rev-vdW-DF2 gives Ge2Y [P2_1/m] (remark: doubtful) an average DOS within approximately ±0.4 eV of the Fermi level of 0.439 states/eV per atom. r²SCAN gives Cr2Ir3Ru3 [Fmmm] (remark: doubtful) an average DOS within approximately ±0.4 eV of the Fermi level of 0.920 states/eV per atom, a spin polarization near the Fermi level of 13.03 %, a highest Γ-point phonon frequency of the simulation cell of 228.1 cm-1 and a highest spin magnetic moment among all atomic sites of 2.529 μB. GGA-PBEsol predicts that C3Ge4Si2Sn3 [Cm] has an average DOS within approximately ±0.4 eV of the Fermi level of 0.077 states/eV per atom, a G_VRH of 60.45 GPa, a modulus of elasticity (Hill average) of 149.4 GPa, a highest Γ-point phonon frequency of the simulation cell of 709.4 cm-1, a mixing energy relative to SnGe2C and SnSi2C in the R3m structure of -34.94 meV atom⁻¹ and a ν_H of 0.236. WC gives HfN6Nb2Ti3 [P312] an average DOS within approximately ±0.4 eV of the Fermi level of 0.527 states/eV per atom. r²SCAN+SOC gives Mg3ZnZr4Bi4 [I4mm] an average DOS within approximately ±0.4 eV of the Fermi level of 0.449 states/eV per atom. optB88-vdW predicts that C2TaZr [P4mm] has an average DOS within approximately ±0.4 eV of the Fermi level of 0.280 states/eV per atom. GAM gives AsBiLa3Sb [C2/c] (external pressure of 1.5 GPa) an average DOS within approximately ±0.4 eV of the Fermi level of 0.342 states/eV per atom. r²SCAN+SOC predicts that Ca4S6ScY [C2/m] (using the Ca4YScSe6 cell parameters) has an average DOS within approximately ±0.4 eV of the Fermi level of 0.423 states/eV per atom.